Calculated properties

1. ZrS (P4/nmm), O substituting for S, 1 in 16: HSE06 density of states within about 0.4 eV of the Fermi level 0.492 states/eV per atom
2. MnNi₃Zn₂ (P3̄m1, #164), (101̄0) surface, 7.0 Å film: HSE06 (remark: doubtful) work function 4.21 eV
3. CsZn4P3 (P4/mmm): HSE06 calculated widest gap near the Fermi level 0.884 eV, calculated gap between filled and empty levels 0.884 eV
4. Nb₈Ta (I4/mmm, #139), (100) surface, 9.8 Å film: r2SCAN density of states within about 0.2 eV of the Fermi level 0.832 states/eV per atom
5. Pd₄Pt₅ (Immm, #71): EAM (force field) (remark: without LO-TO splitting) highest zone-center phonon frequency 194 cm-1
6. AgNCO (P21/m): vdW-DF-C09 (remark: doubtful) mean electron effective mass 2.02 m_e
7. RbK2ReO4 (I-4): r2SCAN (remark: doubtful) mean electron effective mass 3.25 m_e
8. Co₃Ru₃Ta₂ (P4̄m2, #115), niobium at the tantalum position (Nb_{Ta}) (next to 8 Co and 4 Ru), 1 in 8: r²SCAN+rVV10 density of states within about 0.4 eV of the Fermi level 1.004 states/eV per atom
9. CuPd₅ReTi (Immm, #71): r2SCAN density of states within about 0.4 eV of the Fermi level 1.181 states/eV per atom
10. B2 CoGa (Pm-3m), Au substituting for Co, 1 in 16: PBEsol density of states within about 0.4 eV of the Fermi level 0.583 states/eV per atom, spin polarisation near the Fermi level 15.49 %, net spin moment of the cell 4.319 μB, largest spin moment on one atom 0.339 μB
11. Sc6SnSe5 (C2/m), neutral Se vacancy (site 3 of 3), 36-atom cell: r2SCAN density of states within about 0.4 eV of the Fermi level 0.532 states/eV per atom
12. CuPV₆ (P3, #143): r²SCAN+rVV10 (remark: doubtful: it includes the strain energy of another functional's geometry) formation energy -0.33 eV/atom
13. Fe5Al6 (Immm), (001) surface, 5.9 Å film: r2SCAN net magnetic moment 0.99 μB/atom
14. InPd₃ (Pmmn, #59), (100) surface, 4.6 Å film: PBEsol surface energy 1.42 J/m2
15. c-BP, iron at the boron position (Fe_{B}), 1 in 27: r²SCAN-L net spin moment of the cell 0.998 μB, largest spin moment on one atom 0.795 μB
16. SbSe₂ (C2/m, #12): r²SCAN+D4 (remark: doubtful: it includes the strain energy of another functional's geometry) formation energy -0.24 eV/atom
17. Rb₂S₄ScY, (112̄0) slab, about 8 Å thick: PBEsol ionization energy 4.46 eV
18. In₂NTi₆ (P3̄m1, #164), (101̄0) surface, 10.2 Å film: HSE12s calculated band gap 0.00 eV
19. Zr4PtGa3 (P4/mmm): HSE06 volume 18.4 Å³/atom
20. TiNbMo6 (P4/mmm), neutral Ti vacancy, 32-atom cell, from the pure elements: r2SCAN formation energy 4.17 eV
21. Cs2LiYI6 (Fm-3m), neutral Li vacancy, 40-atom cell: PBEsol calculated widest gap near the Fermi level 2.914 eV, calculated gap between filled and empty levels 0.000 eV
22. CsF₄Mn (P4/n, #85), neutral vacancy on the manganese sublattice (V_{Mn}), 24-atom cell, from the pure elements: LDA (remark: doubtful: it includes the strain energy of another functional's geometry) formation energy 7.44 eV
23. La2YNi2B2N3 (I4/mmm): MACE-MPA-0 (machine-learned potential) (remark: without LO-TO splitting) highest zone-center phonon frequency 908 cm-1
24. Ba₂InPt₂ (C2/c, #15), (010) surface, 9.3 Å film: HSE06 (remark: doubtful: it includes the strain energy of another functional's geometry) surface energy 0.75 J/m2